Task: estimate the r2SCAN+rVV10 on a learned potential's paths result for Y migration by the vacancy mechanism in Y2C electride (R-3m) (path: the easiest).
Answer: migration barrier 1.38 eV

Task: estimate the DFT (r2SCAN) result for cubic V3Te(1 0 0) (No. 223) (terminated by half a plane of V over V2Te).
Answer: outer atoms move out from slab middle (V) -0.33 Å

Task: estimate the hybrid DFT (HSE06) result for an oxygen atom occupying a fluorine lattice site in rhombohedral CdPdF6 (No. 148).
Answer: transition level above valence band (+1/0) 0.60 eV, transition level below conduction band (+1/0) 3.48 eV, transition level above valence band (0/-1) 3.51 eV and transition level below conduction band (0/-1) 0.57 eV

Q: What does hybrid DFT (HSE06) give for a molybdenum atom occupying a niobium lattice site in orthorhombic KNb3O8 (potassium triniobate) (No. 63) (8f site at (0, 0.37, 0.06))?
A: The transition level above valence band (+1/0) is 2.99 eV and the transition level below conduction band (+1/0) is 1.13 eV.

Q: What does r2SCAN+U give for the (1 1 0) face of orthorhombic NiCrO4 (nickel(II) chromate) (No. 63) (terminated by O over Cr and 2 O)?
A: The surface energy is 0.87 J/m2.

Task: estimate the r2SCAN+rVV10 with HSE06 band edges result for a vacancy on the oxygen sublattice in rhombohedral Bi6TeO12 (No. 148) (18f site at (0.04, 0.2, 0.39)) (remark: further charges may be stable).
Answer: zero phonon line (hole capture at charge 0) 1.78 eV, relaxation energy (hole capture at charge 0) 0.74 eV, mean phonon energy (hole capture at charge 0) 35 meV, classical barrier to nonradiative capture (hole capture at charge 0) 0.36 eV, emission peak if radiative (hole capture at charge 0) 1.04 eV and emission width at 300 K (hole capture at charge 0) 0.49 eV

Q: What does r2SCAN+U give for the (100) surface of Y3CoO6 (Cmc21) (ending in half a plane of O over Y, half a plane of O and YCoO2)?
A: The tensile surface stress averaged over directions is -0.5 N/m.

Q: What does DFT (r2SCAN) give for triclinic Nb3S5(1 0 0) (No. 1) (terminated by S over NbS, S, S, Nb and Nb and, on the other side, terminated by Nb over S, S, NbS, S and NbS)?
A: The mean surface energy is 0.94 J/m² and the mean tensile surface stress averaged over directions is 0.8 N/m.

Task: estimate the hybrid DFT (HSE06) result for the nitrogen–fluorine complex (N_S–F_S) in 2H-moly disulfide (No. 194) (remark: shallow levels aren't counted).
Answer: highest stable charge 0 e and lowest stable charge -1 e

Task: estimate the hybrid DFT (HSE06) result for the (001) surface of Nb2RuPdSn2 (I-42d) (ending in Nb2Sn2 over RuPd, from the bulk band edges).
Answer: ionization potential 4.84 eV

Q: What does DD-RSH-CAM give for Ca vacancy in Ca2HfZrO6 (P21/c) (remark: further charges may be stable)?
A: The transition level above valence band (-1/-2) is 2.18 eV and the transition level below conduction band (-1/-2) is 5.07 eV.

Task: estimate the DFT (r2SCAN) result for tetragonal TlEuMo2O8(2 0 1) (No. 126) (terminated by O (out of Mo2O2) over O, half a plane of Mo2O2, O, O, TlEu, O, O, O, Mo2O (out of Mo2O2) and O).
Answer: surface energy 0.41 J/m2